With r²SCAN, we obtain for a Ga atom (bonded to 5 O; 2.49 Å from the defect) at interstitial H (charge +1; as a hydroxyl; nearest metals Ga at 2.5 Å, In at 2.6 Å, In at 2.8 Å, In at 3.1 Å and In at 3.3 Å) in amorphous indium gallium zinc oxide with an atomic ratio of In:Ga:Zn = 3:2:1 (remark: not checked against measurements; a learned potential made the glass; without the cell's charged background, about 0.2 eV higher per unit of positive charge; with the core hole its sign may differ) an initial-state contribution to the Ga 1s binding energy shift from the average over Ga atoms in the defect-free film of 0.17 eV and an initial-state Ga 1s core-level binding energy shift relative to the same atom in the defect-free structure of 0.28 eV. With r²SCAN, we obtain for a Ga atom (with a share of the trapped electrons; neighbours O at 1.90, 1.91 and 1.97 Å; nearest metal Zn at 2.46 Å; 2.39 Å from the defect) at interstitial H (charge -1; as a hydroxyl; nearest metals Ga at 2.4 Å, Ga at 2.5 Å, Zn at 2.8 Å, Ga at 2.9 Å and Ga at 3.0 Å) in non-crystalline Ga-Zn oxide of metal composition Ga:Zn = 5:1 (remark: not checked against measurements; a learned potential made the glass; metals trap two of the electrons; includes a lasting rearrangement of the glass; without the cell's charged background, about 0.2 eV higher per unit of positive charge; with the core hole its sign may differ) an initial-state contribution to the Ga 1s binding energy shift from the average over Ga atoms in the defect-free film of -0.37 eV and an initial-state Ga 1s core-level binding energy shift relative to the same atom in the defect-free structure of -0.60 eV. With r²SCAN, we obtain for a Ga atom (bonded to 5 O; 3.65 Å from the defect) at an O vacancy holding one H (charge +1; as H on metal; the missing O was bonded to 3 Ga; nearest metals Ga at 1.8 Å, Ga at 1.9 Å, Ga at 2.8 Å, Ga at 3.5 Å and Ga at 3.7 Å) in non-crystalline Ga-Zn oxide of metal composition Ga:Zn = 2:1 (remark: not checked against measurements; a learned potential made the glass; includes a lasting rearrangement of the glass; without the cell's charged background, about 0.2 eV higher per unit of positive charge; with the core hole its sign may differ) an initial-state contribution to the Ga 1s binding energy shift from the average over Ga atoms in the defect-free film of -0.16 eV and an initial-state Ga 1s core-level binding energy shift relative to the same atom in the defect-free structure of 0.22 eV. Calculations on a Ga atom (neighbours O at 1.79, 1.86, 1.87 and 1.91 Å; nearest metal Ga at 3.20 Å; 2.1 Å from the defect) at an O vacancy (charge +2; the missing O was bonded to 3 Ga; nearest metals Ga at 1.9 Å, Ga at 2.1 Å, Ga at 2.4 Å, Ga at 3.1 Å and In at 3.3 Å) in amorphous In-Ga oxide (In:Ga = 1:2) with r²SCAN (remark: not checked against measurements; a learned potential made the glass; without the cell's charged background, about 0.2 eV higher per unit of positive charge; with the core hole its sign may differ) yield an initial-state contribution to the Ga 1s binding energy shift from the average over Ga atoms in the defect-free film of 0.16 eV and an initial-state Ga 1s core-level binding energy shift relative to the same atom in the defect-free structure of 0.54 eV. Calculations on a Ga atom (bonded to 4 O; 3.90 Å from the defect) at an O vacancy (charge 0; the missing O was bonded to 3 Ga; nearest metals Ga at 1.6 Å, Ga at 1.7 Å, Ga at 1.8 Å, Ga at 3.2 Å and Ga at 3.4 Å) in amorphous Ga2O3 with r²SCAN (remark: not checked against measurements; a learned potential made the glass; with the core hole its sign may differ) yield an initial-state contribution to the Ga 1s binding energy shift from the average over Ga atoms in the defect-free film of -0.03 eV and an initial-state Ga 1s core-level binding energy shift relative to the same atom in the defect-free structure of -0.06 eV. With r²SCAN, we obtain for a Ga atom (bonded to 4 O; 3.25 Å from the defect) at interstitial H (charge +1; as a hydroxyl; nearest metals Ga at 2.4 Å, Zn at 2.5 Å, Ga at 3.1 Å, Ga at 3.2 Å and Ga at 3.3 Å) in amorphous indium gallium zinc oxide with an atomic ratio of In:Ga:Zn = 1:4:1 (remark: not checked against measurements; a learned potential made the glass; includes a lasting rearrangement of the glass; without the cell's charged background, about 0.2 eV higher per unit of positive charge; with the core hole its sign may differ) an initial-state contribution to the Ga 1s binding energy shift from the average over Ga atoms in the defect-free film of 0.20 eV and an initial-state Ga 1s core-level binding energy shift relative to the same atom in the defect-free structure of 0.15 eV. Calculations on a Ga atom (bonded to 4 O; 2.89 Å from the defect) at an O vacancy holding two H (charge 0; as two H on metals; the missing O was bonded to 2 In and 1 Ga; nearest metals In at 1.8 Å, In at 2.1 Å, Ga at 2.9 Å, In at 3.2 Å and In at 3.5 Å) in amorphous indium gallium zinc oxide with an atomic ratio of In:Ga:Zn = 10:1:1 with r²SCAN (remark: not checked against measurements; a learned potential made the glass; with the core hole its sign may differ) yield an initial-state contribution to the Ga 1s binding energy shift from the average over Ga atoms in the defect-free film of 0.33 eV and an initial-state Ga 1s core-level binding energy shift relative to the same atom in the defect-free structure of 0.28 eV. Calculations on a Ga atom (bonded to 4 O; 3.20 Å from the defect) at an O vacancy holding two H (charge +2; as one H on metal and a hydroxyl; the missing O was bonded to 2 Ga and 1 Zn; nearest metals Zn at 1.7 Å, Ga at 1.8 Å, Ga at 3.0 Å, Ga at 3.1 Å and Ga at 3.6 Å) in amorphous Ga-Zn oxide (Ga:Zn = 1:1) with r²SCAN (remark: not checked against measurements; a learned potential made the glass; includes a lasting rearrangement of the glass; without the cell's charged background, about 0.2 eV higher per unit of positive charge; with the core hole its sign may differ) yield an initial-state contribution to the Ga 1s binding energy shift from the average over Ga atoms in the defect-free film of -0.27 eV and an initial-state Ga 1s core-level binding energy shift relative to the same atom in the defect-free structure of -0.01 eV. Calculations on a Ga atom (bonded to 4 O; 3.15 Å from the defect) at interstitial H (charge -1; as a hydroxyl; nearest metals Zn at 2.4 Å, In at 2.5 Å, Zn at 2.6 Å, Zn at 3.0 Å and In at 3.0 Å) in amorphous indium gallium zinc oxide with an atomic ratio of In:Ga:Zn = 2:1:2 with r²SCAN (remark: not checked against measurements; a learned potential made the glass; it may ionize in a larger cell; metals trap two of the electrons, and in HSE06 such forms are almost never as stable as charge +1; includes a lasting rearrangement of the glass; without the cell's charged background, about 0.2 eV higher per unit of positive charge; with the core hole its sign may differ) yield an initial-state contribution to the Ga 1s binding energy shift from the average over Ga atoms in the defect-free film of 0.10 eV and an initial-state Ga 1s core-level binding energy shift relative to the same atom in the defect-free structure of 0.04 eV. With r²SCAN, we obtain for a Ga atom (bonded to 4 O; to 5 O without the defect; 3.80 Å from the defect) at an O vacancy holding one H (charge +1; as H on metal; the missing O was bonded to 1 In and 2 Ga; nearest metals Ga at 1.8 Å, In at 2.3 Å, Ga at 3.0 Å, Ga at 3.6 Å and Ga at 3.7 Å) in amorphous In-Ga oxide (In:Ga = 1:5) (remark: not checked against measurements; a learned potential made the glass; includes a lasting rearrangement of the glass; without the cell's charged background, about 0.2 eV higher per unit of positive charge; with the core hole its sign may differ) an initial-state contribution to the Ga 1s binding energy shift from the average over Ga atoms in the defect-free film of -0.25 eV and an initial-state Ga 1s core-level binding energy shift relative to the same atom in the defect-free structure of -0.27 eV. With r²SCAN, we obtain for a Ga atom (with a share of the trapped electrons; neighbours O at 1.85, 1.90 and 1.90 Å; nearest metal Zn at 2.71 Å; 1.59 Å from the defect) at an O vacancy (charge 0; the missing O was bonded to 1 In, 1 Ga and 1 Zn; nearest metals Ga at 1.6 Å, Zn at 1.6 Å, In at 1.9 Å, Ga at 3.5 Å and Ga at 3.6 Å) in melt-quenched amorphous InGaZnO4 (quench rate 3 K/ps) (remark: not checked against measurements; a learned potential made the glass; with the core hole its sign may differ) an initial-state contribution to the Ga 1s binding energy shift from the average over Ga atoms in the defect-free film of 0.43 eV and an initial-state Ga 1s core-level binding energy shift relative to the same atom in the defect-free structure of 0.34 eV. Calculations on a Ga atom (bonded to 5 O; 3.62 Å from the defect) (the higher in shift of 2 such) at an O vacancy (charge 0; the missing O was bonded to 1 In and 2 Ga; nearest metals In at 1.3 Å, Ga at 1.8 Å, Ga at 2.4 Å, In at 3.3 Å and Zn at 3.5 Å) in amorphous indium gallium zinc oxide with an atomic ratio of In:Ga:Zn = 2:3:1 with r²SCAN (remark: not checked against measurements; a learned potential made the glass; with the core hole its sign may differ) yield an initial-state contribution to the Ga 1s binding energy shift from the average over Ga atoms in the defect-free film of -0.04 eV and an initial-state Ga 1s core-level binding energy shift relative to the same atom in the defect-free structure of 0.06 eV. With r²SCAN, we obtain for a Ga atom (with a share of the trapped electrons; neighbours O at 1.83, 1.94 and 1.98 Å; nearest metal In at 2.72 Å; 3.02 Å from the defect) at an O vacancy (charge 0; the missing O was bonded to 2 In, 1 Ga and 1 Zn; nearest metals In at 2.3 Å, In at 2.4 Å, Zn at 2.5 Å, Ga at 3.0 Å and Zn at 3.2 Å) in amorphous indium gallium zinc oxide with an atomic ratio of In:Ga:Zn = 2:1:3 (remark: not checked against measurements; a learned potential made the glass; with the core hole its sign may differ) an initial-state contribution to the Ga 1s binding energy shift from the average over Ga atoms in the defect-free film of 0.23 eV and an initial-state Ga 1s core-level binding energy shift relative to the same atom in the defect-free structure of 0.18 eV. With r²SCAN, we obtain for a Ga atom (bonded to 4 O; 3.42 Å from the defect) at an O vacancy (charge +2; the missing O was bonded to 1 In, 1 Ga and 2 Zn; nearest metals Ga at 2.2 Å, Zn at 2.2 Å, Zn at 2.3 Å, In at 2.5 Å and Zn at 2.9 Å) in amorphous In-Ga-Zn oxide (In:Ga:Zn = 1:3:6) (remark: not checked against measurements; a learned potential made the glass; without the cell's charged background, about 0.2 eV higher per unit of positive charge; with the core hole its sign may differ) an initial-state contribution to the Ga 1s binding energy shift from the average over Ga atoms in the defect-free film of 0.29 eV and an initial-state Ga 1s core-level binding energy shift relative to the same atom in the defect-free structure of 0.19 eV. Calculations on a Ga atom (bonded to 4 O; to 5 O without the defect; 2.95 Å from the defect) at an O vacancy with one H 4.2 Å away (charge -1; as H on metal; the missing O was bonded to 1 In and 2 Ga; the metals nearest to the vacant site are Zn at 1.7 Å, In at 1.8 Å, In at 2.3 Å, In at 2.4 Å and Ga at 3.5 Å) in amorphous indium gallium zinc oxide with an atomic ratio of In:Ga:Zn = 4:1:1 with r²SCAN (remark: not checked against measurements; a learned potential made the glass; metals trap two of the electrons, and in HSE06 such forms are almost never as stable as charge +1; without the cell's charged background, about 0.2 eV higher per unit of positive charge; with the core hole its sign may differ) yield an initial-state contribution to the Ga 1s binding energy shift from the average over Ga atoms in the defect-free film of 0.25 eV and an initial-state Ga 1s core-level binding energy shift relative to the same atom in the defect-free structure of 0.13 eV. With r²SCAN, we obtain for a Ga atom (bonded to 4 O; 3.28 Å from the defect) at an O vacancy holding one H (charge +1; as H on metal; the missing O was bonded to 1 In and 2 Ga; nearest metals Ga at 1.7 Å, In at 2.7 Å, Ga at 2.9 Å, Ga at 3.0 Å and Zn at 3.1 Å) in amorphous indium gallium zinc oxide with an atomic ratio of In:Ga:Zn = 1:2:1 (remark: not checked against measurements; a learned potential made the glass; without the cell's charged background, about 0.2 eV higher per unit of positive charge; with the core hole its sign may differ) an initial-state contribution to the Ga 1s binding energy shift from the average over Ga atoms in the defect-free film of 0.52 eV and an initial-state Ga 1s core-level binding energy shift relative to the same atom in the defect-free structure of -0.10 eV.